Th2Ge, (101) film, about 12 Å thick, with Ga for the outermost Ge / HSE06 / density of states within about 0.2 eV of the Fermi energy 0.753 states/eV per atom